Within PET-OMat-S (machine-learned potential), Ru3Ir2Co (C2/m) is found to have an arithmetic mean of the Voigt and Reuss shear moduli of 184.5 GPa, an E$_{VRH}$ of 452.2 GPa, a ν$_{H}$ of 0.226, a polycrystalline longitudinal sound velocity of 5.843 km/s, a polycrystalline shear wave velocity of 3.478 km/s and a Debye temperature from elastic constants of 480.9 K.
Within DFT (LDA), sphalerite-type zinc telluride is found to have an arithmetic mean of the Voigt and Reuss shear moduli of 26.21 GPa, an E$_{VRH}$ of 67.93 GPa, a stiffness matrix element C11 of 78.02 GPa, a stiffness matrix element C12 of 44.17 GPa and a stiffness matrix element C44 of 35.14 GPa. Experimentally, it has a shear modulus of 23.5 GPa, a Young's modulus of 61 GPa (literature aggregate value), a C11 of 71.34 GPa (cubic, single crystal, 298 K), a C12 of 40.7 GPa (cubic) and a C44 of 30.8 GPa (cubic).
Within DFT (PBE), diamond cubic Si (Fd-3m) is found to have an arithmetic mean of the Voigt and Reuss shear moduli of 62.12 GPa, an E$_{VRH}$ of 151.1 GPa, an energy relative to the lonsdaleite phase of -11.16 meV/atom, a ν$_{H}$ of 0.216 and a Vickers hardness predicted by an empirical model of 9.380 GPa. Experiment gives it a shear modulus of 66.2 GPa, a Young's modulus of 160 GPa (298 K), a Poisson's ratio of 0.27 (298 K) and a microindentation hardness of 1150 kgf/mm².
zinc-blende SiGe (#216) was studied in DFT (PBE), where its arithmetic mean of the Voigt and Reuss shear moduli equals 56.20 GPa, its E$_{VRH}$ equals 134.5 GPa, its stiffness matrix element C11 equals 130.6 GPa, its stiffness matrix element C12 equals 45.65 GPa and its stiffness matrix element C44 equals 67.80 GPa.
Within PET-OMAD-S+D3(BJ) (machine-learned potential), the tin platinum sulfide SnPtS$_{4}$ (#164) (remark: doubtful: it relaxed to a cell whose proportions differ from the given one's by over 8%) is found to have an arithmetic mean of the Voigt and Reuss shear moduli of 32.52 GPa, an E$_{VRH}$ of 82.85 GPa, a stiffness matrix element C11 of 172.2 GPa, a stiffness matrix element C12 of 62.35 GPa, a stiffness matrix element C13 of 43.47 GPa and a stiffness matrix element C33 of 45.55 GPa.
the scandium aluminum nitride Sc$_{3}$AlN$_{4}$ (#47) was studied in DFT (r2SCAN), where its arithmetic mean of the Voigt and Reuss shear moduli equals 167.1 GPa, its E$_{VRH}$ equals 400.8 GPa, its ν$_{H}$ equals 0.199, its polycrystalline longitudinal sound velocity equals 10.25 km/s and its polycrystalline shear wave velocity equals 6.280 km/s.
Co$_{6}$ZrSiGe$_{5}$ (#187) was studied in PET-OMat-S (machine-learned potential), where its arithmetic mean of the Voigt and Reuss shear moduli equals 93.82 GPa, its E$_{VRH}$ equals 238.2 GPa, its stiffness matrix element C11 equals 291.1 GPa, its stiffness matrix element C12 equals 97.18 GPa, its stiffness matrix element C13 equals 91.91 GPa and its stiffness matrix element C33 equals 427.5 GPa.
Within DFT (PBE), the gallium aluminum antimonide GaAlSb$_{2}$ (#160) is found to have an arithmetic mean of the Voigt and Reuss shear moduli of 29.01 GPa, an E$_{VRH}$ of 72.17 GPa, a stiffness matrix element C11 of 90.41 GPa, a stiffness matrix element C12 of 27.72 GPa and a stiffness matrix element C13 of 22.57 GPa.
the yttrium manganese sulfide YMnS$_{3}$ (#221) was studied in PET-OMat-S (machine-learned potential), where its arithmetic mean of the Voigt and Reuss shear moduli equals 25.88 GPa, its E$_{VRH}$ equals 67.79 GPa, its stiffness matrix element C11 equals 112.9 GPa, its stiffness matrix element C12 equals 32.66 GPa and its stiffness matrix element C44 equals 19.16 GPa.
Ag6InBi (Pmm2) was studied in PET-MAD-S 1.6 (machine-learned potential), where its arithmetic mean of the Voigt and Reuss shear moduli equals 18.30 GPa, its E$_{VRH}$ equals 50.72 GPa, its ν$_{H}$ equals 0.386, its polycrystalline longitudinal sound velocity equals 3.090 km/s, its polycrystalline shear wave velocity equals 1.332 km/s and its Debye temperature from elastic constants equals 166.3 K.
Within PW91, intermetallic LuIn$_{2}$Al (#123) (on the lattice of LuIn2Ga) is found to have an arithmetic mean of the Voigt and Reuss shear moduli of 28.47 GPa, an E$_{VRH}$ of 73.39 GPa, a stiffness matrix element C11 of 99.59 GPa, a stiffness matrix element C12 of 38.56 GPa, a stiffness matrix element C13 of 39.19 GPa and a stiffness matrix element C33 of 89.74 GPa.
Within PET-OMat-S (machine-learned potential), the calcium magnesium antimonide CaMg$_{2}$Sb$_{2}$ (#164) is found to have an arithmetic mean of the Voigt and Reuss shear moduli of 24.61 GPa, an E$_{VRH}$ of 61.31 GPa, a stiffness matrix element C11 of 76.49 GPa, a stiffness matrix element C12 of 28.96 GPa, a stiffness matrix element C13 of 21.73 GPa and a stiffness matrix element C33 of 65.95 GPa.
Within PET-OMAD-S+D3(BJ) (machine-learned potential), AgInCl4 (C2/m) is found to have an arithmetic mean of the Voigt and Reuss shear moduli of 10.57 GPa, an E$_{VRH}$ of 27.54 GPa and a ν$_{H}$ of 0.303.
Within PET-OMat-S (machine-learned potential), HfWN2 (P-6m2) is found to have an arithmetic mean of the Voigt and Reuss shear moduli of 190.1 GPa, an E$_{VRH}$ of 472.7 GPa, a stiffness matrix element C11 of 561.0 GPa, a stiffness matrix element C12 of 146.6 GPa, a stiffness matrix element C13 of 185.5 GPa and a stiffness matrix element C33 of 608.5 GPa.
Within SevenNet-0 (machine-learned potential), Pd2Ni2SiGe3 (Pm) is found to have an arithmetic mean of the Voigt and Reuss shear moduli of 26.63 GPa, an E$_{VRH}$ of 75.30 GPa, a ν$_{H}$ of 0.414, a polycrystalline longitudinal sound velocity of 4.717 km/s, a polycrystalline shear wave velocity of 1.810 km/s and a Debye temperature from elastic constants of 249.4 K.
Within PBE+D3(BJ), S (sulfur) (#152) is found to have an arithmetic mean of the Voigt and Reuss shear moduli of 9.32 GPa, an E$_{VRH}$ of 23.46 GPa, a stiffness matrix element C11 of 14.03 GPa, a stiffness matrix element C12 of 5.03 GPa and a stiffness matrix element C13 of 11.05 GPa. Experiment gives S (Fddd) a Young's modulus of 19.5 GPa. Experiment gives S (orthorhombic, Fddd) a shear modulus of 5.3 GPa (single crystal, 298 K, isotropic average).
Within MACE-MPA-0 (machine-learned potential), the indium gallium aluminum oxide InGa$_{2}$AlO$_{6}$ (#146) is found to have an arithmetic mean of the Voigt and Reuss shear moduli of 82.64 GPa, an E$_{VRH}$ of 215.9 GPa, a stiffness matrix element C11 of 332.0 GPa, a stiffness matrix element C12 of 152.4 GPa, a stiffness matrix element C13 of 108.4 GPa and a stiffness matrix element C33 of 285.5 GPa.
ScTaO$_{4}$ (scandium tantalate) (#4) was studied in DFT (PBEsol), where its arithmetic mean of the Voigt and Reuss shear moduli equals 99.54 GPa, its E$_{VRH}$ equals 256.7 GPa, its ν$_{H}$ equals 0.289, its polycrystalline longitudinal sound velocity equals 6.710 km/s and its polycrystalline shear wave velocity equals 3.654 km/s.
the strontium lead manganese oxide Sr$_{2}$PbMnO$_{6}$ (#164) was studied in CHGNet 0.3.0 (machine-learned potential) (remark: not the ground state), where its arithmetic mean of the Voigt and Reuss shear moduli equals 12.92 GPa, its E$_{VRH}$ equals 35.81 GPa, its stiffness matrix element C11 equals 95.95 GPa, its stiffness matrix element C12 equals 28.96 GPa, its stiffness matrix element C13 equals 21.99 GPa and its stiffness matrix element C33 equals 136.3 GPa.
intermetallic Co$_{2}$PtPd (#65) was studied in EAM (force field), where its arithmetic mean of the Voigt and Reuss shear moduli equals 66.37 GPa, its E$_{VRH}$ equals 181.2 GPa, its ν$_{H}$ equals 0.365, its polycrystalline longitudinal sound velocity equals 4.815 km/s, its polycrystalline shear wave velocity equals 2.222 km/s and its Debye temperature from elastic constants equals 317.3 K.
In$_{3}$PAs$_{2}$ (#119) was studied in DFT (PBE) (remark: doubtful), where its arithmetic mean of the Voigt and Reuss shear moduli equals 24.76 GPa, its E$_{VRH}$ equals 64.06 GPa, its stiffness matrix element C11 equals 89.64 GPa, its stiffness matrix element C12 equals 25.46 GPa, its stiffness matrix element C13 equals 40.44 GPa and its stiffness matrix element C33 equals 73.54 GPa.
Within PET-OMat-S (machine-learned potential), ZrSiC2 (P3m1) is found to have an arithmetic mean of the Voigt and Reuss shear moduli of 45.67 GPa, an E$_{VRH}$ of 124.7 GPa, a stiffness matrix element C11 of 259.2 GPa, a stiffness matrix element C12 of 94.68 GPa, a stiffness matrix element C13 of 85.72 GPa and a stiffness matrix element C33 of 337.2 GPa.
MnWPAs (#156) was studied in MACE-MPA-0 (machine-learned potential) (remark: not the ground state), where its arithmetic mean of the Voigt and Reuss shear moduli equals 99.57 GPa, its E$_{VRH}$ equals 250.2 GPa, its stiffness matrix element C11 equals 242.5 GPa, its stiffness matrix element C12 equals 103.5 GPa, its stiffness matrix element C13 equals 140.1 GPa and its stiffness matrix element C33 equals 317.1 GPa.
Ge$_{2}$SSe (#166) was studied in optB88-vdW, where its arithmetic mean of the Voigt and Reuss shear moduli equals 44.05 GPa, its E$_{VRH}$ equals 105.7 GPa, its stiffness matrix element C11 equals 113.8 GPa, its stiffness matrix element C12 equals 25.01 GPa and its stiffness matrix element C13 equals 37.57 GPa.